Q: What does r2SCAN molecular dynamics give for one impact of a neutral 25 eV He atom on NH2- and NH-containing a-Si3N4 in a rearranged atomic configuration (incident along the normal, on a line that passes 1.12 Å from N 4.2 Å below the top and 0.41 Å from Si 5.2 Å below the top, slab at 0 K) (remark: not checked against measurements; the pseudopotentials make the closest collision's repulsion too low; one trajectory, not a mean; a learned potential made the glass)?
A: The final translational energy E_f of scattered He is 13.65 eV, the final-to-initial energy ratio of scattered He is 54.6 %, the exit angle of the scattered He from the surface normal is 42 ° and the angle between the incoming and outgoing velocity vectors of the reflected helium is 138 °.